Computed values

Q: What does r2SCAN+rVV10 give for In2Sc3Se6 in #12?
A: The principal component of the electric field gradient at the indium site is -2.16 ×10²¹ V/m², the ηQ(In) is 0.08, the magnitude of CQ(In) is 40.3 MHz and the maximum indium nuclear quadrupole resonance (NQR) frequency is 6.72 MHz.

Task: estimate the r2SCAN result for PtLi2Cl6 in #58.
Answer: principal component of the electric field gradient at the lithium site -0.053 ×10²¹ V/m², ηQ(Li) 0.06, magnitude of CQ(Li) 0.052 MHz and maximum lithium nuclear quadrupole resonance (NQR) frequency 0.026 MHz

Q: What does r2SCAN+rVV10 give for BeTl2SiTe4 in #121?
A: The principal component of the electric field gradient at the silicon site is -0.054 ×10²¹ V/m², the ηQ(Si) is 0.00, the principal component of the electric field gradient at the tellurium site is 39.2 ×10²¹ V/m² and the ηQ(Te) is 0.16.

Task: estimate the r2SCAN+rVV10 result for AgRb2Cl7 in #12.
Answer: principal component of the electric field gradient at the rubidium site 1.82 ×10²¹ V/m², ηQ(Rb) 0.89, magnitude of CQ(Rb) 5.89 MHz, maximum rubidium nuclear quadrupole resonance (NQR) frequency 3.31 MHz, principal component of the electric field gradient at the silver site -8.08 ×10²¹ V/m² and ηQ(Ag) 0.02

Q: What does r2SCAN give for ZnNiLa2C in #123?
A: The principal component of the electric field gradient at the carbon site is -2.93 ×10²¹ V/m² and the ηQ(C) is 0.00.

Task: estimate the r2SCAN result for Sc3MnAl3Ge2 in P-62m.
Answer: principal component of the electric field gradient at the scandium site 0.81 ×10²¹ V/m², ηQ(Sc) 0.10, magnitude of CQ(Sc) 4.32 MHz, maximum scandium nuclear quadrupole resonance (NQR) frequency 0.924 MHz, principal component of the electric field gradient at the aluminum site -1.94 ×10²¹ V/m² and ηQ(Al) 0.56

Q: What does r2SCAN give for MnTa2B2 in #127?
A: The principal component of the electric field gradient at the tantalum site is 6.55 ×10²¹ V/m², the ηQ(Ta) is 0.50, the magnitude of CQ(Ta) is 502 MHz, the maximum tantalum nuclear quadrupole resonance (NQR) frequency is 105 MHz, the principal component of the electric field gradient at the manganese site is -4.15 ×10²¹ V/m² and the ηQ(Mn) is 0.10.

Q: What does r2SCAN give for Na2Cs2B10O17 in #15?
A: The principal component of the electric field gradient at the cesium site is -4.97 ×10²¹ V/m², the ηQ(Cs) is 0.58, the magnitude of CQ(Cs) is 0.413 MHz, the maximum cesium nuclear quadrupole resonance (NQR) frequency is 0.085 MHz, the principal component of the electric field gradient at the sodium site is -1.31 ×10²¹ V/m² and the ηQ(Na) is 0.74.